We ran r2SCAN+rVV10 on antipolar orthorhombic (Pbca) Hf0.5Zr0.5O2 doped with 6.25 cat.% Ba, charge-compensated by oxygen vacancies on 3.12% of the O sites (in-plane lattice fixed to the polar phase's (001) plane at -2% biaxial strain, most stable orientation of this phase, one Hf15Zr15Ba2O62 special quasirandom structure) and found that its effective coordination number of barium is 7.1, its average bond length lav of Ba is 2.639 Å, its effective coordination number of hafnium is 6.6, its average bond length lav of Hf is 2.125 Å, its effective coordination number of zirconium is 6.5 and its average bond length lav of Zr is 2.142 Å.

When an S atom (in ClOS; bonded to O and Cl, and to O of the surface) of reacted SOCl2 (split into ClOS (on O and Zr) and Cl (on Zr)) on clean (-111)-oriented monoclinic ZrO2 surface (surface coverage 0.75 nm⁻²) is calculated with HSE06 ΔSCF on r2SCAN+rVV10 geometries (remark: its lab check passed, but had no case like this; other products may be lower; less sure, as electrons probably drifted into a level that the hole pulls down), the S 2p3/2 binding energy (referenced to the vacuum level of the adsorbate-free surface, calibrated to one measured line) is 172.94 eV.

We ran HSE06 ΔSCF on r2SCAN+rVV10 geometries on a surface Zn atom (bonded to 3 O, and to F of the adsorbate; 1.5 Å below the adsorbate-free surface's top heavy atom) beside intact adsorbed BF3 on hydroxylated wurtzite ZnO(0001) (5.6 bridging OH/nm²) (surface coverage 0.92 nm⁻²) (remark: its lab check passed, but had no case like this; the slab has an unscreened polarization field; the slab's own field lowers the top's lines by roughly 0.2 eV against the substrate's; a bond of the surface opens) and found that its XPS chemical shift of Zn 2p3/2 from the substrate component is 0.45 eV.

When one Se atom on free-standing monolayer h-BN with a four-atom hole (one N and its three neighbours) whose 6 rim atoms are replaced by O (at the transition state for passing through) is calculated with HSE06-D3(BJ) on r2SCAN+rVV10 geometries, the total spin magnetic moment is 2 μ_B and the theoretical zone-center energy gap in a periodic sheet of 68 atoms is 2.95 eV.

We ran rev-vdW-DF2 on Al(CH3CH(CH2)CH3)Cl(ads) on NiAl(100) (Al-terminated) and found that its nearest-neighbour distance from adsorbate Al to surface Al is 2.61 Å, its nearest-neighbour Cl_ads–Al_surf distance is 2.32 Å, its d_Al–C of the adsorbed species is 1.99 Å, its largest C-C bond length inside the adsorbate is 1.54 Å and its d_Al–Cl of the adsorbed species is 2.42 Å.

When Al(C2H5)3 adsorbed on Al-terminated RuAl(100) carrying 3.1 preadsorbed C5H5 per nm² (1.61 nm² surface supercell) is calculated with optB88-vdW//rev-vdW-DF2 (remark: the same calculation in rev-vdW-DF2 missed its lab check on clean surfaces), the binding energy to the surface (negative if bound) is -1.09 eV.

We ran ωB97M-V//ωB97X-D3(BJ) on the vapor-phase conversion of BBr(CH3)2 and Al(CH3)3 into B(CH3)3 and Al(CH3)2Br by exchange of ligands (remark: not checked against measurements) and found that its enthalpy barrier at 298 K with respect to the free reactants on the singlet potential energy surface is -23.9 kJ/mol.

When Cl adatom on Si-terminated Mo3Si(110) at an Cl precoverage of 4.4 nm⁻² (1.35 nm² surface supercell) is calculated with optB88-vdW//rev-vdW-DF2 (remark: the same calculation in rev-vdW-DF2 missed its lab check on clean surfaces), the binding energy to the surface (negative if bound) is -3.39 eV and the adsorption energy difference from the bare surface (positive if weaker) is -0.08 eV.